Co2PtAl in Pmmm, (110) surface, 6.4 Å film by PBE → net moment 0.77 μB per atom
Fe2CoNi in P4/mmm, (110) facet, 8.1 Å thick film by PBEsol → net moment 2.00 μB per atom